First-principles data

r2SCAN+rVV10 run on monoclinic Bi3Sb5Te2Se7S3 (P21/m) finished: net moment = 0.00 μB per atom
DFT-r2SCAN run on monoclinic Cu2TaAl (P21) finished: volume = 13.7 Å³ per atom